Simulation summary

Within HSE06, a neutral Te vacancy defect (next to 3 Be and 1 Zn) in trigonal Be3HgZn2Te6 [P3m1, no. 156] (36-atom supercell, referenced to the pure elements) (remark: doubtful: it includes the strain energy of another functional's geometry) is found to have an energy of formation of 3.97 eV.